{"formula": "beta-Si3N4", "sg": "P63/m", "case": "Mg on Si's site, net spin 2 μB at charge 0 and 1 μB at charge -1", "xc": "r²SCAN", "remark": "depends on the cell's size", "mass-weighted displacement ΔQ between the charge states (0/-1) [amu^½ Å]": 0.34, "largest displacement of an atom between the charge states (0/-1) [Å]": 0.03}
{"formula": "monoclinic HfO2", "sg": "#14", "case": "N-on-O substitution (N_O), O site surrounded by 3 Hf atoms averaging 2.08 Å away, m_tot(q = +5) = 0 μB, m_tot(q = +4) = 1 μB", "xc": "HISS", "remark": "it has rearranged away from the named sites; an unsure charge correction", "mass-weighted displacement ΔQ between the charge states (+5/+4) [amu^½ Å]": 2.83, "largest displacement of an atom between the charge states (+5/+4) [Å]": 0.24}
{"formula": "β-Ga2O3", "sg": "C2/m", "case": "Te on O's site, on the O site with 3 Ga neighbours at a mean 1.91 Å, net spin 1 μB at charge +1 and 0 μB at charge 0", "xc": "DD-r²SCAN", "remark": "one charge is never the lowest (negative U)", "mass-weighted displacement ΔQ between the charge states (+1/0) [amu^½ Å]": 3.83, "largest displacement of an atom between the charge states (+1/0) [Å]": 0.27}
{"formula": "α-quartz SiO2", "sg": "#154", "case": "oxygen–silicon divacancy (v_O–v_Si), net magnetization 0 μB (q = +2), 1 μB (q = +1), metastable geometry for q = +2", "xc": "HSE", "remark": "a lower electronic state was found; it has rearranged away from the named sites; one charge is never the lowest (negative U); an unsure charge correction", "mass-weighted displacement ΔQ between the charge states (+2/+1) [amu^½ Å]": 18.95, "largest displacement of an atom between the charge states (+2/+1) [Å]": 1.36}
{"formula": "ZnGaInO4", "sg": "#10", "case": "Ga–vacancy complex (Ga_Zn–v_O), cation-ordered structure, O site coordinated by 2 Ga + 2 Zn, average distance 1.99 Å, total magnetic moment 1 μB for q = +2 and 0 μB for q = +1, metastable configuration for q = +2", "xc": "r²SCAN", "remark": "one charge is never the lowest (negative U); the pair isn't bound at some charges", "mass-weighted displacement ΔQ between the charge states (+2/+1) [amu^½ Å]": 4.71, "largest displacement of an atom between the charge states (+2/+1) [Å]": 0.28}
{"formula": "A-type La2O3", "case": "Mn-on-La substitution (Mn_La), spin state with total moment 1 μB for defect charge +3 and 2 μB for defect charge +2", "xc": "HSE", "remark": "the spin is unsure; may be a broken-symmetry spin state", "mass-weighted displacement ΔQ between the charge states (+3/+2) [amu^½ Å]": 3.59, "largest displacement of an atom between the charge states (+3/+2) [Å]": 0.25}
{"formula": "alpha-Al2O3", "sg": "#167", "case": "Pd-on-Al substitution (Pd_Al), spin state with total moment 2 μB for defect charge -1 and 1 μB for defect charge -2", "xc": "r²SCAN", "mass-weighted displacement ΔQ between the charge states (-1/-2) [amu^½ Å]": 2.77, "largest displacement of an atom between the charge states (-1/-2) [Å]": 0.23}
{"formula": "AlN", "case": "Ge-on-Al substitution (Ge_Al), spin state with total moment 0 μB for defect charge +1 and 1 μB for defect charge 0", "xc": "HISS", "remark": "one charge is never the lowest (negative U)", "mass-weighted displacement ΔQ between the charge states (+1/0) [amu^½ Å]": 2.42, "largest displacement of an atom between the charge states (+1/0) [Å]": 0.21}
{"formula": "GaN", "case": "Zn-on-Ga substitution (Zn_Ga), spin state with total moment 1 μB for defect charge 0 and 0 μB for defect charge -1", "xc": "HISS", "mass-weighted displacement ΔQ between the charge states (0/-1) [amu^½ Å]": 2.46, "largest displacement of an atom between the charge states (0/-1) [Å]": 0.23}
{"formula": "zinc-blende Si0.5Ge0.5", "sg": "#216", "case": "vacancy–F complex (v_Si–F_i), ordered-alloy cell, N↑ − N↓ equivalent to 1 μB with defect charge 0 and 2 μB with defect charge -1", "xc": "HISS", "remark": "the same atoms are lower as another defect; the spin is unsure", "mass-weighted displacement ΔQ between the charge states (0/-1) [amu^½ Å]": 4.00, "largest displacement of an atom between the charge states (0/-1) [Å]": 0.40}
{"formula": "Si", "case": "substitutional Cu dopant (Cu_Si), spin state with total moment 0 μB for defect charge -1 and 1 μB for defect charge -2", "xc": "DD-r²SCAN", "remark": "the spin is unsure", "mass-weighted displacement ΔQ between the charge states (-1/-2) [amu^½ Å]": 1.32, "largest displacement of an atom between the charge states (-1/-2) [Å]": 0.08}
{"formula": "4H-SiC", "case": "F-on-C substitution (F_C), quasi-cubic (k) C site, total magnetic moment 0 μB for q = +3 and 1 μB for q = +2, metastable configuration for q = +3", "xc": "HISS", "remark": "one charge is never the lowest (negative U)", "mass-weighted displacement ΔQ between the charge states (+3/+2) [amu^½ Å]": 2.76, "largest displacement of an atom between the charge states (+3/+2) [Å]": 0.52}
{"formula": "Ge", "case": "C–H complex (C_Ge–H_i), net magnetization 1 μB (q = 0), 0 μB (q = -1), metastable geometry for q = -1", "xc": "DD-r²SCAN", "mass-weighted displacement ΔQ between the charge states (0/-1) [amu^½ Å]": 3.39, "largest displacement of an atom between the charge states (0/-1) [Å]": 0.28}
{"formula": "interstitial-type H defect near the boundary of non-crystalline HfO2 on non-crystalline InGaZn4O7", "case": "within amorphous HfO2, 4.7 Å off interface 1, attached to 1 O in charge state q = +1, to 3 Hf in charge state q = -1", "xc": "HSE", "remark": "one site in one model; one charge is only metastable; this method missed its lab check; includes rebonding", "mass-weighted displacement ΔQ between the charge states (+1/-1) [amu^½ Å]": 15.9}
{"formula": "GaAs", "case": "Si–vacancy complex (Si_Ga–v_As), spin state with total moment 0 μB for defect charge 0 and 1 μB for defect charge -1", "xc": "HSE", "remark": "the same atoms are lower as another defect", "mass-weighted displacement ΔQ between the charge states (0/-1) [amu^½ Å]": 5.65, "largest displacement of an atom between the charge states (0/-1) [Å]": 0.62}
{"formula": "near-interface H interstitial in HfO2/Si(001)", "case": "Δz = 3.7 Å into Si from interface 1 (top (001) face, Si against HfO2), 2 Si bonded in the +1 state, 1 Si in the -1 state", "xc": "HSE", "remark": "one site in one model; its depth differs with its charge; this method missed its lab check; includes rebonding", "mass-weighted displacement ΔQ between the charge states (+1/-1) [amu^½ Å]": 6.9}